r2SCAN meta-GGA gives Fe₂Pt (space group #141) a N(EF) including spin-orbit coupling of 0.64 per eV per atom and a cohesive energy with SOC of 5.00 eV/atom.
r2SCAN meta-GGA predicts that Pt₆In₂B (space group #225) has a N(EF) including spin-orbit coupling of 0.41 per eV per atom.